At the HSE06 on r2SCAN geometries level, a Ga atom (neighbours O at 1.84, 1.87, 1.92, 2.07 and 2.09 Å; nearest metal Ga at 3.08 Å; 2.52 Å from the defect) at interstitial H (charge +1; as a hydroxyl; nearest metals Ga at 2.4 Å, Ga at 2.5 Å, Ga at 2.5 Å, Ga at 2.6 Å and Zn at 2.8 Å) in low-density amorphous structure of InGaZnO<sub>4</sub> at 5.24 grams per cubic centimetre (remark: such values missed their lab check; a learned potential made the glass) shows a C_Q(⁷¹Ga) of -19.9 MHz and an asymmetry parameter of the nuclear quadrupole interaction of 0.84.